With r2SCAN meta-GGA, we obtain for the lanthanum rhodium silver arsenide La2Rh3AgAs4 (No. 115) a 5d-projected local density of states at the Fermi level per eV per lanthanum atom of 0.35, a 4f-projected local density of states at the Fermi level per eV per lanthanum atom of 0.097, a 4d-projected local density of states at the Fermi level per eV per rhodium atom of 0.66, a 4d-projected local density of states at the Fermi level per eV per silver atom of 0.097, a 4s-projected local density of states at the Fermi level per eV per arsenic atom of 0.056 and a 4p-projected local density of states at the Fermi level per eV per arsenic atom of 0.32.

Calculations on the Hf-Ru-Sn compound Hf2Ru3Sn (No. 123) with r2SCAN meta-GGA yield a 5d-projected local density of states at the Fermi level per eV per hafnium atom of 0.076, a 4d-projected local density of states at the Fermi level per eV per ruthenium atom of 0.37, a 5s-projected local density of states at the Fermi level per eV per tin atom of 0.006 and a 5p-projected local density of states at the Fermi level per eV per tin atom of 0.059.

With r2SCAN meta-GGA, we obtain for DyCuGe (P63mc) a 5d-projected local density of states at the Fermi level per eV per dysprosium atom of 0.27, a 3d-projected local density of states at the Fermi level per eV per copper atom of 0.057, a 4s-projected local density of states at the Fermi level per eV per germanium atom of 0.004 and a 4p-projected local density of states at the Fermi level per eV per germanium atom of 0.081.

Calculations on the ytterbium gallium germanide YbGa2Ge3 (No. 36) with r2SCAN meta-GGA yield a 5d-projected local density of states at the Fermi level per eV per ytterbium atom of 0.14, a 4f-projected local density of states at the Fermi level per eV per ytterbium atom of 0.50, a 4s-projected local density of states at the Fermi level per eV per gallium atom of 0.008, a 4p-projected local density of states at the Fermi level per eV per gallium atom of 0.061, a 4s-projected local density of states at the Fermi level per eV per germanium atom of 0.015 and a 4p-projected local density of states at the Fermi level per eV per germanium atom of 0.080.

With r²SCAN+rVV10, we obtain for the Ca-Sn-Bi compound Ca2SnBi6 (No. 12) a 3d-projected local density of states at the Fermi level per eV per calcium atom of 0.26, a 5s-projected local density of states at the Fermi level per eV per tin atom of 0.097, a 5p-projected local density of states at the Fermi level per eV per tin atom of 0.27, a 6s-projected local density of states at the Fermi level per eV per bismuth atom of 0.024 and a 6p-projected local density of states at the Fermi level per eV per bismuth atom of 0.40.

Calculations on the Ti-Nb-Bi compound Ti6NbBi (No. 38) with r2SCAN meta-GGA yield a 3d-projected local density of states at the Fermi level per eV per titanium atom of 0.97, a 4d-projected local density of states at the Fermi level per eV per niobium atom of 0.78, a 6s-projected local density of states at the Fermi level per eV per bismuth atom of 0.016 and a 6p-projected local density of states at the Fermi level per eV per bismuth atom of 0.11.

Calculations on the Ca-La-Ag compound Ca2LaAg3 (No. 123) with r2SCAN meta-GGA yield a 3d-projected local density of states at the Fermi level per eV per calcium atom of 0.72, a 5d-projected local density of states at the Fermi level per eV per lanthanum atom of 1.42, a 4f-projected local density of states at the Fermi level per eV per lanthanum atom of 0.17 and a 4d-projected local density of states at the Fermi level per eV per silver atom of 0.052.

Calculations on the Ho-Pt compound Ho2Pt (No. 62) with r2SCAN meta-GGA yield a 5d-projected local density of states at the Fermi level per eV per holmium atom of 0.95 and a 5d-projected local density of states at the Fermi level per eV per platinum atom of 0.14.

Calculations on the Sc-Au-Zn-Ga compound Sc3Au4Zn2Ga2 (No. 164) with r2SCAN meta-GGA yield a 3d-projected local density of states at the Fermi level per eV per scandium atom of 0.81, a 5d-projected local density of states at the Fermi level per eV per gold atom of 0.074, a 3d-projected local density of states at the Fermi level per eV per zinc atom of 0.005, a 4s-projected local density of states at the Fermi level per eV per gallium atom of 0.013 and a 4p-projected local density of states at the Fermi level per eV per gallium atom of 0.35.

Calculations on the Co-Rh compound Co4Rh3 (No. 139) with r2SCAN meta-GGA yield a 3d-projected local density of states at the Fermi level per eV per cobalt atom of 0.79 and a 4d-projected local density of states at the Fermi level per eV per rhodium atom of 0.90.

Calculations on CaNi4C (P6/mmm) with r2SCAN meta-GGA yield a 3d-projected local density of states at the Fermi level per eV per calcium atom of 0.14, a 3d-projected local density of states at the Fermi level per eV per nickel atom of 0.68 and a 2p-projected local density of states at the Fermi level per eV per carbon atom of 0.35.

Calculations on Pd9ZnIn2 (P4/mmm) with r2SCAN meta-GGA yield a 4d-projected local density of states at the Fermi level per eV per palladium atom of 0.87, a 3d-projected local density of states at the Fermi level per eV per zinc atom of 0.018, a 5s-projected local density of states at the Fermi level per eV per indium atom of 0.20 and a 5p-projected local density of states at the Fermi level per eV per indium atom of 0.16.

Calculations on Nb3W2B6 (Cmmm) with r2SCAN meta-GGA yield a 4d-projected local density of states at the Fermi level per eV per niobium atom of 0.65, a 5d-projected local density of states at the Fermi level per eV per tungsten atom of 0.59 and a 2p-projected local density of states at the Fermi level per eV per boron atom of 0.090.

Calculations on the palladium indium germanide Pd4InGe (No. 62) with r2SCAN meta-GGA yield a 4d-projected local density of states at the Fermi level per eV per palladium atom of 0.23, a 5s-projected local density of states at the Fermi level per eV per indium atom of 0.10, a 5p-projected local density of states at the Fermi level per eV per indium atom of 0.36, a 4s-projected local density of states at the Fermi level per eV per germanium atom of 0.096 and a 4p-projected local density of states at the Fermi level per eV per germanium atom of 0.41.

Calculations on the scandium gallium carbide Sc6Ga2C (No. 225) with r2SCAN meta-GGA yield a 3d-projected local density of states at the Fermi level per eV per scandium atom of 0.88, a 4s-projected local density of states at the Fermi level per eV per gallium atom of 0.004, a 4p-projected local density of states at the Fermi level per eV per gallium atom of 0.17 and a 2p-projected local density of states at the Fermi level per eV per carbon atom of 0.050.

With r2SCAN meta-GGA, we obtain for La2Ni2Ge2C (No. 12) a 5d-projected local density of states at the Fermi level per eV per lanthanum atom of 0.59, a 4f-projected local density of states at the Fermi level per eV per lanthanum atom of 0.11, a 3d-projected local density of states at the Fermi level per eV per nickel atom of 0.67, a 4s-projected local density of states at the Fermi level per eV per germanium atom of 0.030, a 4p-projected local density of states at the Fermi level per eV per germanium atom of 0.36 and a 2p-projected local density of states at the Fermi level per eV per carbon atom of 0.58.

With r2SCAN meta-GGA, we obtain for the La-Rh-Zn compound La5RhZn4 (No. 123) a 5d-projected local density of states at the Fermi level per eV per lanthanum atom of 1.22, a 4f-projected local density of states at the Fermi level per eV per lanthanum atom of 0.12, a 4d-projected local density of states at the Fermi level per eV per rhodium atom of 0.33 and a 3d-projected local density of states at the Fermi level per eV per zinc atom of 0.019.

With r2SCAN meta-GGA, we obtain for Ca3Ni6SiB2 (No. 166) a 3d-projected local density of states at the Fermi level per eV per calcium atom of 0.25, a 3d-projected local density of states at the Fermi level per eV per nickel atom of 0.39, a 3p-projected local density of states at the Fermi level per eV per silicon atom of 0.31 and a 2p-projected local density of states at the Fermi level per eV per boron atom of 0.31.

With r2SCAN meta-GGA, we obtain for the zirconium ruthenium indium boride Zr2Ru5InB2 (No. 127) a 4d-projected local density of states at the Fermi level per eV per zirconium atom of 0.48, a 4d-projected local density of states at the Fermi level per eV per ruthenium atom of 0.89, a 5s-projected local density of states at the Fermi level per eV per indium atom of 0.006, a 5p-projected local density of states at the Fermi level per eV per indium atom of 0.19 and a 2p-projected local density of states at the Fermi level per eV per boron atom of 0.098.

Calculations on La12MgAl3 (P4/mmm) with r2SCAN meta-GGA yield a 5d-projected local density of states at the Fermi level per eV per lanthanum atom of 1.30, a 4f-projected local density of states at the Fermi level per eV per lanthanum atom of 0.13 and a 3p-projected local density of states at the Fermi level per eV per aluminum atom of 0.64.

Calculations on Ni3BAs (No. 12) with r2SCAN meta-GGA yield a 3d-projected local density of states at the Fermi level per eV per nickel atom of 0.39, a 2p-projected local density of states at the Fermi level per eV per boron atom of 0.15, a 4s-projected local density of states at the Fermi level per eV per arsenic atom of 0.063 and a 4p-projected local density of states at the Fermi level per eV per arsenic atom of 0.27.

Calculations on Nb3Sb (Pm-3n) with r2SCAN meta-GGA yield a 4d-projected local density of states at the Fermi level per eV per niobium atom of 0.41, a 5s-projected local density of states at the Fermi level per eV per antimony atom of 0.006 and a 5p-projected local density of states at the Fermi level per eV per antimony atom of 0.025.

With r2SCAN meta-GGA, we obtain for the Ta-Be compound Ta2Be17 (No. 166) a 5d-projected local density of states at the Fermi level per eV per tantalum atom of 0.86.

With r2SCAN meta-GGA, we obtain for MnRh5B2 (Immm) a 3d-projected local density of states at the Fermi level per eV per manganese atom of 0.24, a 4d-projected local density of states at the Fermi level per eV per rhodium atom of 0.92 and a 2p-projected local density of states at the Fermi level per eV per boron atom of 0.11.